Computed values

Q: What does HSE06 give for Fe2Zr4As3 [Amm2] (remark: doubtful)?
A: The enthalpy of formation is -0.87 eV per atom.

Task: estimate the r2SCAN+SOC result for TlYGeBr6 [P312] (remark: doubtful).
Answer: electron band mass 1.13 m_0